DFT results

When GaRhFeMn (P-4m2) is calculated with r2SCAN meta-GGA, the Fe–Ga nearest-neighbor distance is 2.58 angstrom, the Mn–Fe nearest-neighbor distance is 2.58 angstrom, the Mn–Rh nearest-neighbor distance is 2.58 angstrom and the Rh–Ga nearest-neighbor distance is 2.58 angstrom. When WPd6Au (P4/mmm) is calculated with r2SCAN meta-GGA, the nearest-neighbour spacing d(Pd–Pd) is 2.70 angstrom, the W–Pd nearest-neighbor distance is 2.70 angstrom and the Pd–Au nearest-neighbor distance is 2.78 angstrom.